crystal  space group  case  method  calculated minimum direct energy gap [eV]
(11-20) Pd₂ZrBaSb₂ surface  P-3m1  9.1 Å film  HSE06 hybrid DFT  0.320